Simulation summary

1. Rb2Pt3S4 (Fmmm), interstitial Pt: DD-RSH-CAM charge-state transition level (2+/+) referenced to the VBM 0.23 eV, charge-state transition level (2+/+) under the CBM 2.80 eV, charge-state transition level (+/0) referenced to the VBM 0.97 eV, charge-state transition level (+/0) under the CBM 2.07 eV